{"formula": "Ga substituted at the Mo position in non-crystalline Mo2C", "case": "mean across local environments, one per site", "xc": "r2SCAN", "remark": "not checked against measurements; a learned potential made the glass; sites were chosen for an easy hop of the host's atom", "binding energy to a neighbouring Mo vacancy (positive if they attract) [eV]": 0.24}
{"formula": "Mg substituted at the Mo position in non-crystalline Mo2C", "case": "mean across local environments, one per site", "xc": "RPBE on r²SCAN geometries", "remark": "not checked against measurements; a learned potential made the glass; only 2 sites gave a value; sites were chosen for an easy hop of the host's atom", "binding energy to a neighbouring Mo vacancy (positive if they attract) [eV]": 0.51, "barrier to hop into a neighbouring Mo vacancy [eV]": 0.21, "activation energy of the vacancy hop relative to Mo's own (barrier difference less binding) [eV]": -1.38}